Simulation summary

Ni5Al3 in Pbam, (100) surface, 4.9 Å film by r²SCAN -> E<sub>surf</sub> 2.40 J/m^2
Co2AgS4 in I41/amd, Pb substituting for Ag, 1 in 4 by GGA-PBEsol -> energy of substitution 0.28 eV